Simulation summary

Ti2CrN3 in Immm, orthorhombic
functional: PW91
remark: doubtful: it includes the strain energy of another functional's geometry
ΔHf: -1.6 eV atom⁻¹

Cd3HgZnTe5 in Cm
functional: GGA-PBEsol
ΔHf: -0.3 eV atom⁻¹

andalusite (Al2SiO5)
functional: SCAN
remark: doubtful: it includes the strain energy of another functional's geometry
ΔHf: -3.3 eV atom⁻¹
measured: formation enthalpy -2588 kJ/mol (andalusite, 298 K, optimised to fit calorimetry and reversal experiments, calorimetry plus phase equilibria)

Hf2CoNi3Si4 in Cm, monoclinic
functional: GGA-PBEsol
ΔHf: -0.8 eV atom⁻¹